r²SCAN on r²SCAN+rVV10 geometries run on unfunctionalized (10-10) face of ZnO in the wurtzite structure, surface Zn atom (bonded to 3 O, and to F of the adsorbate; 1.0 Å below the adsorbate-free surface's top heavy atom; Zn-O 1.86 to 1.96 Å, Zn-adsorbate F 2.01 Å; one of 3 alike) beside the adsorbed product of the step WF5* → WF4* + F* (earlier: WF6 dissociates at its bond to F), coverage 0.75 per nm² (remark: the product may have lower forms) finished: Bader charge of Zn (ground state) = 1.29 e, Bader charge of Zn (with the core hole, counting its charge) = 1.89 e, range of the initial-state Zn 2p3/2 shifts over the like atoms (highest less lowest) = 0.30 eV
DFT-r2SCAN run on interstitial Zn in amorphous HfO2, charge +2, mean over cells (remark: a learned potential made the glass) finished: Bader charge of Zn (at the start of migration) = 1.32 e, net spin moment (at the start of migration) = 0.0 μB, distance from Zn to its nearest atom (at the start of migration) = 1.90 Å, strain energy of the glass (at the start of migration) = 1.90 eV
DFT-r2SCAN run on zinc-blende GaAs [F-43m], S on As's site next to Zn on Ga's site, charge 0, atom: Zn with 3 As at 2.43 Å and 1 S at 2.50 Å, part of the defect finished: Bader charge of Zn (ground state) = 0.63 e